Calculated properties

Formula  Symmetry  System  measured  Functional  Remark  Result
SiGe  Fm-3m  -  -  RPBE  -  density of states at the Fermi level 0.465 states/eV per atom; mean Fermi velocity 13.77 10⁵ m/s
AuAgHg2  Pmm2  -  -  DFT (PBEsol)  -  density of states at the Fermi level 0.332 states/eV per atom; mean Fermi velocity 11.34 10⁵ m/s
Sn2PI  Pmc21  -1.5% biaxial strain in the (100) plane  -  DFT-LDA  -  density of states at the Fermi level 0.244 states/eV per atom
Ti2CN  P4/mmm  +1% (001) biaxial strain  -  LDA (VWN)  -  density of states at the Fermi level 0.324 states/eV per atom; mean Fermi velocity 5.914 10⁵ m/s
WMo  Cmmm  +1% (100) biaxial strain  -  vdW-DF-cx  -  density of states at the Fermi level 0.527 states/eV per atom; mean Fermi velocity 8.028 10⁵ m/s
HgGeN2  P-6m2  on the lattice of HgSiN2  -  LAK  doubtful  density of states at the Fermi level 0.413 states/eV per atom
bcc molybdenum  -  -  -  PBEsol+SOC  -  density of states at the Fermi level 0.584 states/eV per atom; mean Fermi velocity 8.137 10⁵ m/s
NbSiC2  P63mc  under 16 GPa  -  DFT (r2SCAN)  -  density of states at the Fermi level 0.369 states/eV per atom
Au4PbGeP4  Amm2  -  -  r2SCAN+SOC  -  density of states at the Fermi level 0.298 states/eV per atom
FeNi3B4  Pm  -  -  DFT (PBE)  -  density of states at the Fermi level 0.410 states/eV per atom; spin polarisation near the Fermi level -10.03 %; largest spin moment on one atom 0.767 μB
zirconium(III) chloride (ZrCl3)  P-31m  -  -  TPSS  -  density of states at the Fermi level 0.877 states/eV per atom
indium monophosphide (InP)  -  2D sheet  -  DFT (r2SCAN)  doubtful  density of states at the Fermi level 0.084 states/eV per atom
Al2PBi  R-3m  keeping the Al2PSb lattice  -  LDA (VWN)+SOC  -  density of states at the Fermi level 0.386 states/eV per atom; mean Fermi velocity 9.189 10⁵ m/s
Ni  Fm-3m  -  shear modulus = 78 GPa (fcc), Young's modulus = 200 GPa (fcc), C11 = 247 GPa (fcc, 300 K)  DFT (PBEsol)  -  density of states at the Fermi level 1.611 states/eV per atom; mean Fermi velocity 3.047 10⁵ m/s; spin polarisation near the Fermi level -79.24 %; shear modulus (Hill average) 109.9 GPa; Young's modulus (Hill average) 284.0 GPa; elastic constant C11 317.5 GPa
InCuS  Cmme  -  -  PBE+U  -  density of states at the Fermi level 0.164 states/eV per atom
InGaNAs  P3m1  +2.4% uniaxial deformation along [1-100]  -  DFT (PBE)  -  density of states at the Fermi level 0.353 states/eV per atom
WMn  Cmmm  -  -  DFT-LDA  -  density of states at the Fermi level 0.938 states/eV per atom; mean Fermi velocity 4.266 10⁵ m/s; spin polarisation near the Fermi level 39.66 %; largest spin moment on one atom 1.329 μB
NbMoSe3S  P3m1  -  -  DFT (PBEsol)  -  density of states at the Fermi level 0.509 states/eV per atom
TiSSe  P-3m1  keeping the MoSSe lattice  -  r2SCAN+rVV10  -  density of states at the Fermi level 0.193 states/eV per atom
Pd3PtGe2Ga2  Pm  keeping the Pd3PtGe2Si2 lattice  -  vdW-DF  -  density of states at the Fermi level 0.307 states/eV per atom
Co5Ga3Al2  R-3m  -  -  DFT (PBEsol)  -  density of states at the Fermi level 0.581 states/eV per atom
NbGeC2  P63mc  under 6 GPa  -  DFT (r2SCAN)  doubtful  density of states at the Fermi level 0.389 states/eV per atom
Ti2CGe MAX phase  P63/mmc  under uniaxial strain of -2.25% in the [0001] direction, other dimensions fixed  -  LAK  doubtful  density of states at the Fermi level 0.350 states/eV per atom
ErVC2  R-3m  -  -  DFT (PBEsol)  -  density of states at the Fermi level 1.758 states/eV per atom; mean Fermi velocity 1.009 10⁵ m/s; spin polarisation near the Fermi level -85.91 %; largest spin moment on one atom 2.707 μB